First-principles data

orthorhombic Pd2PtTi2 (Cmcm, #63); r2SCAN; ħω_p 2.89 eV; Fermi velocity vF (rms) 2.87 ×10⁵ m/s; product of resistivity and mean free path 18.5 ×10⁻¹⁶ Ω m²; lowest plasma frequency ωp 2.34 eV; largest principal plasma frequency 3.17 eV; resistivity–mean free path product along the best axis 15.4 ×10⁻¹⁶ Ω m²
tetragonal Ag8ScZn4 (I4/mmm, #139); r2SCAN; n(Sc 3d) per atom summed over filled states 1.8; centroid of the occupied Sc 3d PDOS (EF = 0) -1.61 eV; n(Ag 4d) per atom summed over filled states 9.9; centroid of the occupied Ag 4d PDOS (EF = 0) -5.11 eV; n(Zn 3d) per atom summed over filled states 10; centroid of the occupied Zn 3d PDOS (EF = 0) -7.72 eV
LaAgMgFeO6 (Pc); r2SCAN+U; average on-site plus induced spin moment μs per Fe 4 μ_B
triclinic C9H7ClN2 (P-1, #2); r2SCAN+rVV10 shifted to the HSE06 gap; direct absorption edge (α = 1 μm⁻¹) 3.75 eV; calculated energy difference ΔE (absorption onset minus band gap) 0.04 eV; direct absorption edge (α = 10 μm⁻¹) 3.91 eV; absorption coefficient at 589 nm from direct transitions 0.00 per μm; photovoltaic efficiency limit of a 0.5 μm film from direct optical transitions 0.4 %
Sb3O4F (P2/c); r2SCAN; electron band mass 1.00 m₀
tetragonal CaSrZn2 (P4/mmm, #123); r2SCAN; N_4d(EF) of Sr in states/(eV·Sr atom) 0.80; N_3d(EF) of Ca in states/(eV·Ca atom) 0.55; N_3d(EF) of Zn in states/(eV·Zn atom) 0.005
rhombohedral Hf7O16Sr2 (R-3, #148); r2SCAN; stiffness matrix element C15 16.3 GPa
monoclinic C14H14Br2NbO4 (C2/c, #15); r2SCAN+rVV10; electron effective mass for density of states calculations 9.0 m₀; NC (300 K) 6.8e+20 cm⁻³; energy offset of the next same-spin conduction band 1.06 eV; m*_DOS,h 15 m₀; effective density of states for holes at T = 300 K 1.5e+21 cm⁻³; energy offset ΔE to the next same-spin valence band 1.27 eV
hexagonal CuInPr (P-62m, #189); r2SCAN; average interband ε₂ between 800 and 2500 nm 34
orthorhombic NiPt6Sb (Fmmm, #69); r2SCAN; n(Ni 3d) per atom summed over filled states 8.8; centroid of the occupied Ni 3d PDOS (EF = 0) -1.79 eV; n(Pt 5d) per atom summed over filled states 9.0; centroid of the occupied Pt 5d PDOS (EF = 0) -3.40 eV; n(Sb 5s) per atom summed over filled states 1.6; centroid of the occupied Sb 5s PDOS (EF = 0) -10.84 eV
monoclinic GaIn2S6Y (C2/c, #15); r2SCAN+rVV10; volume per atom 24 Å³ per atom
tetragonal AsSbSc2Zr2 (I4mm, #107); r2SCAN; magnitude of e²qQ/h at the Sb site 25.2 MHz; highest zero-field quadrupole resonance frequency of the Sb nuclei 7.55 MHz; Vzz(As) -2.10 ×10²¹ V/m²; EFG asymmetry parameter η at the As site 0.00; magnitude of e²qQ/h at the As site 15.8 MHz; highest zero-field quadrupole resonance frequency of the As nuclei 7.90 MHz
YMgZn (P-62m); r2SCAN; unscreened free-carrier plasma energy ħω_p 3.48 eV; minimum unscreened ħω_p over polarizations 2.59 eV; lowest-energy plasmon 3.87 eV; width of the transparent region above the plasmon frequency 0.00 eV; localised surface plasmon Q factor (−ε1/ε2) for 633 nm light 0.77; solar absorptance of an opaque sample 35 %
Sc2Cr4Ge5 (Ibam); r2SCAN; volume per atom 16 Å³ per atom
orthorhombic manganese sulphate (MnSO4) (Pnma, #62); r2SCAN+U shifted to the HSE06 gap; real part of the refractive index for E ∥ a at 589 nm 1.66; refractive index nb at 589 nm 1.68; c-axis refractive index at 589 nm 1.67
hexagonal FeInO3 (P63/mmc); r2SCAN; asymptotic Curie temperature -1140 K